Computed values

Within HSE06, orthorhombic La2Ni2In (Pbam) (at the r2SCAN equilibrium geometry, lattice constants ordered c < a < b) is found to have a vF (Fermi-surface average) of 4.35 ×10⁵ m/s. an intermediate formed when ScBr3 undergoes gas-phase ligand exchange with Al(CH3)3 to yield Sc(CH3)Br2 and Al(CH3)2Br (S = 0, new bonds formed and old bonds not yet broken) was studied in ωB97M-V//ωB97X-D3(BJ) (remark: not checked against measurements), where its enthalpy change from the free reactants at 298 K equals -138.7 kJ mol⁻¹. Within r2SCAN, wurtzite-type AlN with calcium substituted on 8.33% and zirconium on 8.33% of the cation sites ((0001) film, 0% biaxial strain, one Al40Ca4Zr4N48 SQS, single-domain) (remark: the same calculation in r2SCAN+rVV10 missed its lab check) is found to have a piezoelectric strain coefficient d33,f of a clamped thin film, normal to the film plane of 5.82 pm/V. substitutional O at the Co site 4.3 Å below the Co/Si-terminated CoSi(100) surface (O moves off-site on relaxation) was studied in BEEF-vdW on rescaled rev-vdW-DF2 geometries (remark: the same calculation in rev-vdW-DF2 missed its lab check on pure metals; the clean slab may be magnetic), where its formation energy of substitutional O from gaseous H2O, yielding H2 gas and ferromagnetic bulk Co equals 3.25 eV. single Ga atom on freestanding pristine monolayer 1H-WSe2 (adsorption site, 81-atom periodic sheet) was studied in HSE06+rVV10 on r2SCAN+rVV10 geometries (remark: the spin state depends on the k-mesh), where its highest occupied eigenvalue aligned to the electrostatic vacuum potential on the atom's side equals -3.54 eV and its energy of the lowest unoccupied state referenced to the atom-side vacuum level equals -3.26 eV. a (111) superlattice of rock-salt MgO and BeO (1 and 1 cation planes in turn, stress-free, space group R32) was studied in HSE06 on r2SCAN+rVV10 geometries (remark: not checked against measurements; the rock-salt cell is probably only metastable; the structure is a saddle, not a minimum), where its calculated band-gap energy equals 7.27 eV. The reaction [C4H9S]* + Hf(OtBu)4 → OtBu* + [C4H9S]Hf(OtBu)3 (Hf(OtBu)4 = tetrakis(tert-butoxo)hafnium) at a full inhibitor layer of butanethiol (bound by BuSH + OH* → C4H9S* + H2O; 3.3 per nm²) on amorphous HfO2 surface bearing 6.7 OH groups per nm² (1.19 nm² surface unit cell) was studied in HSE06-D3(BJ)//r2SCAN+rVV10 (remark: not checked against measurements; from a constrained structure, not a true saddle; one patch of a glass that a learned potential made), where its transition-state level, with the zero of energy at the separated reactants equals 0.99 eV. Sc substituting for Al at the (112) antiphase boundary in cubic RuAl (Pm-3m) (1/2[11-1] translation, with the structure then moved off ideal parallel to the fault plane) was studied in r2SCAN, where its scandium Bader net charge at the nearest site to the fault plane equals 1.42 e, its nearest-neighbour distance of Sc at the site closest to the fault plane equals 2.575 Å, its Q_Bader(Sc), far from the fault equals 1.51 e, its nearest-neighbor distance of Sc far from the fault equals 2.649 Å and its relaxation volume at a bulk-like site far from the fault plane equals 6.3 Å3.